First-principles data

Ca1 O6 Pb1 Ti2 (Amm2) / PBEsol (remark: without LO-TO splitting) / highest optical phonon frequency at Γ: 804 cm-1